Cd3S2Te (space group Fdd2); r2SCAN+rVV10; crystal density 5.25 g/cm³; E_compound − E_competing phases 23 meV per atom; cohesion energy 2.78 eV/atom
CuTe4Zr5 (space group P-6m2); r2SCAN+rVV10; crystal density 7.43 g/cm³; E_compound − E_competing phases 143 meV per atom; cohesion energy 5.16 eV/atom; density of states at the Fermi level 0.25 per eV per atom
LaYScAlO6 (space group Pc); r2SCAN; crystal density 5.62 g/cm³; E_compound − E_competing phases 40 meV per atom; cohesion energy 6.97 eV/atom
Ni3Si (space group Pm-3m); r2SCAN; crystal density 8.15 g/cm³; E_compound − E_competing phases -19 meV per atom; cohesion energy 5.09 eV/atom; density of states at the Fermi level 0.51 per eV per atom; vs measured: density = 7.857 g/cm³ (X-ray)